{"formula": "(1 0 0)-oriented tetragonal As2 Ir2 Sr1 surface", "sg": "I4/mmm", "case": "slab thickness = 4.0 Å", "xc": "PET-OMat-S (machine-learned potential)", "surface energy [J/m2]": 0.77}